{"formula": "amorphous ternary oxide containing gallium and zinc in a mole ratio of 1 to 2", "case": "O atom (bonded to 1 Ga and 2 Zn; to 1 Ga and 3 Zn without the defect; 1.42 Å from the defect) at interstitial H (charge -1; as a hydroxyl; nearest metals Zn at 2.2 Å, Zn at 2.4 Å, Zn at 2.4 Å, Zn at 2.5 Å and Zn at 2.6 Å)", "xc": "DFT (r2SCAN)", "remark": "not checked against measurements; a learned potential made the glass; metals trap two of the electrons, and in HSE06 such forms are almost never as stable as charge +1; includes a lasting rearrangement of the glass; without the cell's charged background, about 0.2 eV higher per unit of positive charge; with the core hole its sign may differ", "initial-state O 1s binding-energy shift (relative to its element's mean in the defect-free film) [eV]": -0.24, "initial-state O 1s binding-energy shift (relative to the same atom without the defect) [eV]": -0.28}